bare Ru(0001) surface, F atom (bonded to N; one of 3 alike) of intact adsorbed NF3, coverage 0.99 per nm²; r²SCAN+rVV10 (remark: at best metastable, as a reacted form is lower); bonded F–N distance 1.41 Å; vertical position with respect to the top non-H surface atom prior to adsorption 2.8 Å
bare C54-TiSi2(001), F atom (bonded to N; one of 3 alike) of intact adsorbed NF3, coverage 0.64 per nm²; r²SCAN+rVV10 (remark: the thin slab distorts; the surface is metastable, as it has a lower form; at best metastable, as a reacted form is lower); bonded F–N distance 1.38 Å; vertical position with respect to the top non-H surface atom prior to adsorption 3.0 Å
bare Mo(110), F atom (bonded to N; one of 3 alike) of intact adsorbed NF3, coverage 0.89 per nm²; r²SCAN+rVV10 (remark: at best metastable, as a reacted form is lower); bonded F–N distance 1.39 Å; vertical position with respect to the top non-H surface atom prior to adsorption 3.1 Å